Computed values

crystal, functional, result
TaC electrode on a bilayer dielectric of 1.8-nm-thick HfO2 and 0.7-nm-thick SiO2 with 3 nitrogen atom(s) in the oxygen plane, VASP (PBE), threshold voltage 0.114 V; log10 gate leakage -3.08 A/cm²; effective work function 4.32 eV
"TiN on 1.8 nm HfO2 and 0.7 nm SiO2, cap plane with 1 Al and 1 Zr, oxygen plane with 3 vacant, contact plane with 4 vacant", our DFT code (r2SCAN), threshold voltage 0.0782 V; log10 gate leakage -2.92 A/cm²; effective work function 4.28 eV
"WC on 2.2 nm HfO2 and 0.4 nm SiO2, oxygen plane with 1 N, contact plane with 3 Pt", drift-diffusion with the PBEsol/HSE06 barrier, threshold voltage 0.704 V; channel sheet carrier density 0.434 10¹²/cm²
"MOS structure with NbN gate, 2.5 nm HfO2 dielectric and 0.4 nm SiO2 interlayer (2 Sc in the capping plane, 3 N in the O plane)", VASP (PBE), threshold voltage 0.393 V; log10 gate leakage -5.82 A/cm²; channel sheet carrier density 5.21 10¹²/cm²; effective work function 4.59 eV